Simulation summary

monoclinic Ru2SbAsS2 [No. 4] was studied in PBEsol, where its excess enthalpy over a mechanical mixture of P21 RuAsS and P21 RuSbS equals 8.389 meV atom⁻¹.